crystal & space group & system & observed & theory & computed band gap [eV] \\
\hline
ordered Hf$_{0.25}$Ti$_{0.75}$C & Cmmm, #65 & on the lattice of NbTi3C4 & - & HISS & 0.0 \\
SnPbW$_2$S$_8$ & P1, #1 & - & - & HSE & 0.0 \\
LiBaP & P6$_3$/mmc, #194 & - & - & N12-SX & 1.7 \\
FePtNi10 & C2/m & -2.4% uniaxial strain along [010], other dimensions held & - & r²SCAN & 0.0 \\
ordered Zr$_{0.5}$Ti$_{0.5}$N & Pmmn, #59 & - & - & r²SCAN & 0.0 \\
Ga$_3$Al$_2$P$_3$Sb$_2$ & Imm2, #44 & -3% biaxial strain in the (001) plane, other dimensions held & - & HSE & 0.7 \\
InGa5P3Sb3 & P3m1 & at 3 GPa & - & LDA & 0.0 \\
AgIn$_2$PSe$_2$ & I-4m2, #119 & +0.5% biaxial strain in the (001) plane & - & HSE & 0.8 \\
Y$_2$Pt$_2$Cd & C2/m, #12 & - & - & mTASK & 0.0 \\
MgSbSe$_2$I & C2/m, #12 & -1.6% uniaxial strain along [100] & - & LMBJ & 1.7 \\
β-Si$_3$N$_4$ & P6$_3$/m, #176 & - & Si3N4 (amorphous): band gap = 5.0 eV (stoichiometric) & BEEF-vdW & 4.5 \\
NiCu2 & P-3m1 & - & - & GGA-PBEsol & 0.0 \\
WRuNi2 & I-4m2 & - & - & HISS & 0.0 \\
NbW & Fd-3m & - & - & HSE & 0.0 \\
NbRu2Al & Fm-3m & +1.6% uniaxial strain along [001] & - & WC & 0.0 \\
Na$_2$InSbI$_5$Br & P1, #1 & - & - & evGW0@PBEsol & 2.2 \\